Calculated properties

LiBiSe₂ in R3̄m | HSE06 | energy of formation: -0.77 eV per atom